DFT results

A surface Ta atom (bonded to H and 10 Ta, and to C of the adsorbate; 0.1 Å above the adsorbate-free surface's top heavy atom; one of 3 alike) beside reacted MgCp2 (split into C10H8Mg (on Ta) and 2 × H (on Ta)) on bare Ta(110) (coverage 0.81 per nm²) was studied in r²SCAN+rVV10 (remark: other products may be lower), where its bond distance R(Ta–H) equals 2.08 angstrom, its lower end of the Ta–Ta bond-length range equals 2.82 angstrom, its upper end of the Ta–Ta bond-length range equals 3.32 angstrom and its surface–adsorbate Ta–C bond length equals 2.26 angstrom.